Simulation summary

We ran HSE06 with spin-orbit coupling where it matters, over all directions on Ca2 O4 Si1 in Pbam, No. 55 and found that its conduction-band effective mass is 0.52 m0.